Be2Si2As3P (C2) by r²SCAN -> mean Bader basin volume (Be) 2.5 Å³, mean Bader basin volume (Si) 11.8 Å³, mean Bader basin volume (As) 29.6 Å³, mean Bader basin volume (P) 29.2 Å³
V4O3F9 (P1) by r2SCAN+U -> mean Bader basin volume (V) 7.1 Å³, mean Bader basin volume (O) 14.8 Å³, mean Bader basin volume (F) 13.9 Å³
Sc2MgPt (P4/mmm) by r²SCAN -> mean Bader basin volume (Sc) 13.1 Å³, mean Bader basin volume (Mg) 20.2 Å³, mean Bader basin volume (Pt) 32.9 Å³
YScFe4B4 (P4/mmm) by r²SCAN -> mean Bader basin volume (Y) 13.3 Å³, mean Bader basin volume (Sc) 9.4 Å³, mean Bader basin volume (Fe) 11.0 Å³, mean Bader basin volume (B) 11.3 Å³
C8H8ClNO (Cc) by r2SCAN+rVV10 -> mean Bader basin volume (C) 10.0 Å³, mean Bader basin volume (H) 6.0 Å³, mean Bader basin volume (O) 16.7 Å³, mean Bader basin volume (N) 13.2 Å³, mean Bader basin volume (Cl) 30.9 Å³
Pd5TeSe12 (C2/m) by r2SCAN+rVV10 -> mean Bader basin volume (Pd) 15.6 Å³, mean Bader basin volume (Te) 21.0 Å³, mean Bader basin volume (Se) 24.3 Å³
Na2Ag2NpTe4 (C2/m) by r2SCAN+rVV10 -> mean Bader basin volume (Na) 10.6 Å³, mean Bader basin volume (Ag) 21.6 Å³, mean Bader basin volume (Np) 21.9 Å³, mean Bader basin volume (Te) 42.5 Å³
Ca5In2As6 (Pbam) by r2SCAN+rVV10 -> mean Bader basin volume (Ca) 14.3 Å³, mean Bader basin volume (In) 22.2 Å³, mean Bader basin volume (As) 34.9 Å³